Calculated properties

compound & system & method & isotropic hyperfine parameter A$_{iso}$ of ¹⁴N [MHz] & nitrogen-14 anisotropic hyperfine parameter (A∥ − a)/2 [MHz] & ¹⁴N NQCC [MHz] & asymmetry of the EFG tensor & Voronoi spin population of the atom [electrons] & local s-channel spin population (PAW-sphere projection) [electrons] \\
\hline
aluminium nitride & complex formed by a boron-for-aluminum substitution and a calcium-for-aluminum substitution, charge 0, spin 1/2, about Cs symmetry, nucleus: N with 1 B at 1.44 Å, 2 Al at 1.89 Å and 1 Ca at 2.25 Å, 3.36 Å from the atom with the most spin & HSE06 & 1.27 & 1.34 & 0.99 & 0.26 & 0.023 & 0.001 \\